Simulation summary

GGA-PBE gives BaSrF₂Cl₂ (Imma) (+0.5% strain applied along the [010] axis) a hole mass (harmonic mean over directions) of 1.505 m_e, an energy relative to the unstrained cell of 0.051 meV/atom and a uniaxial stress, positive in tension of 0.242 GPa.
GGA-PBE gives CaAl₂HfO₆ (calcium aluminum hafnium oxide) (Imm2) (under 12 GPa pressure) a hole mass (harmonic mean over directions) of 1.157 m_e.
GGA-PBEsol predicts that Ta₃NbO₁₀ (tantalum niobium oxide) (Pmm2) (ε_biax = -1% in the (100) plane) has a hole mass (harmonic mean over directions) of 1.775 m_e, an energy relative to the unstrained cell of 4.473 meV/atom and a mean in-plane stress, positive in tension of -5.972 GPa.
GGA-PBE gives SnZrO₃ (tin zirconium oxide) (Pm-3m) a hole mass (harmonic mean over directions) of 0.391 m_e, a shear modulus (Hill average) of 75.08 GPa, a Young's modulus (Hill average) of 194.2 GPa, an elastic constant C11 of 295.3 GPa and an elastic constant C12 of 87.27 GPa.
GGA-PBE predicts that Mg₂SnSiO₆ (R3) has a hole mass (harmonic mean over directions) of 2.186 m_e.
GFN1-xTB (tight binding) predicts that W4S3Se4Te (Cm) (+1.6% uniaxial strain along [010], other dimensions held) has a hole mass (harmonic mean over directions) of 0.733 m_e, an energy relative to the unstrained cell of 2.711 meV/atom and a uniaxial stress, positive in tension of 2.900 GPa.
GGA-PBEsol gives TaNbO5 (Pm) (remark: doubtful) a hole mass (harmonic mean over directions) of 2.169 m_e.
GGA-PBE predicts that CuBiO₂ (copper bismuth oxide) (P3m1) (under 4 GPa pressure) (remark: doubtful) has a hole mass (harmonic mean over directions) of 1.704 m_e.
GGA-PBE gives Li₂TaAsO₆ (R3) a hole mass (harmonic mean over directions) of 3.572 m_e.
PW91 gives SnGeN₂ (Ima2) a hole mass (harmonic mean over directions) of 0.608 m_e.
GGA-PBEsol gives CdMg₃SeTe₃ (Pmm2) a hole mass (harmonic mean over directions) of 0.357 m_e, a shear modulus (Hill average) of 12.67 GPa, a Young's modulus (Hill average) of 34.38 GPa, a Poisson's ratio (Hill average) of 0.356 and a longitudinal speed of sound in a polycrystal of 3.668 km/s.
optB88-vdW predicts that InBPSb (R3m) (under 3 GPa pressure) has a hole mass (harmonic mean over directions) of 0.150 m_e, a shear modulus (Hill average) of 44.30 GPa, a Young's modulus (Hill average) of 112.4 GPa, an elastic constant C11 of 144.1 GPa and an elastic constant C12 of 45.52 GPa.